Computed values

Compound, Symmetry, Case, Theory, Remark, Result
β-gallium monosulfide, P6₃/mmc, -, DFT (LDA), -, directional harmonic mean hole mass ⟨1/mh*⟩⁻¹ 0.369 mₑ
Mg₂Cu₂SnSb, Pmn2₁, -, DFT (r2SCAN), -, unit-cell edge length a 4.347 Å; unit-cell edge length b 8.757 Å; c lattice constant 6.174 Å; density ρ 5.882 g/cm³; ⟨dNN⟩ 2.659 Å; smallest interatomic separation 2.649 Å
MoSSe, P3̄m1, "2D slab, 2 ML", PBE+D3(BJ), -, VBM depth below vacuum 4.50 eV
CdI2, R3m, "sheet, 1 layer", PBE+D3(BJ), -, cleavage energy 0.21 J m-2
Ba₃Al₃SiGe₂, R32, -, MACE-MPA-0 (machine-learned potential), -, volume 28.1 Å³ per atom
Heusler VMn₂Al(110) surface, Fm3̄m, 4.1 Å thick layer, DFT (LDA), doubtful, vacuum work function 4.53 eV
PtNiSi₂(110) surface, P4mm, 4.6 Å thick layer, DFT-PBEsol, -, ⟨dNN⟩ 2.335 Å; film thickness measured between the outermost atomic centers 2.581 Å; smallest interatomic separation 2.274 Å
niobium(IV) sulfide (NbS₂), -, "neutral Nb vacancy (V(Nb)) in a sheet, supercell size: 36 atoms", GFN1-xTB (tight binding), -, DOS within ~0.4 eV of EF 0.895 states/eV per atom
gallium monoselenide (GaSe), P6₃/mmc, "(101̄0)-oriented surface, 6.5 Å thick layer", DFT (LDA), -, DOS within ~0.2 eV of EF 0.355 states/eV per atom
CdZn3S2Se2, P3m1, "In substituting for Zn (site 1 of 3), 16.7% In", DFT (LDA), doubtful, total spin moment ms of the cell 0.187 μ_B; highest spin moment of any atom 0.061 μ_B
In₂GaTe₃(100) surface, Immm, 8.7 Å thick layer, DFT (LDA), -, specific surface energy 0.46 J m-2
rock-salt zirconium(III) nitride, Fm3̄m, -, LDA+SOC, -, DOS within ~0.2 eV of EF 0.338 states/eV per atom; average band velocity magnitude at EF 10.02 10⁵ m/s
ScAgP₂S₆, P3̄1c, "2D slab, 1-layer-thick film", rev-vdW-DF2, -, directional harmonic mean hole mass ⟨1/mh*⟩⁻¹ 0.779 mₑ
NbWMo₂S₈, P1, -, PBE+D3(BJ), -, unit-cell edge length a 3.193 Å; unit-cell edge length b 5.533 Å; c lattice constant 12.36 Å
Ta₆CN₂, P312, "neutral C antisite on the N site (C(N)) (site 1 of 2), 27-atom cell, chemical potentials of the pure elements", DFT (LDA), -, energy of formation 1.78 eV
AgCuAl₂, Imm2, -, EAM (force field), doubtful: it relaxed to a cell whose proportions differ from the given one's by over 8%, GH 34.25 GPa; VRH Young's modulus 93.19 GPa; Poisson's ratio (Voigt–Reuss–Hill average) 0.361; longitudinal wave speed cL in a polycrystal 5.143 km s⁻¹; polycrystalline transverse sound velocity 2.402 km s⁻¹; Debye temperature from elastic constants 321.1 K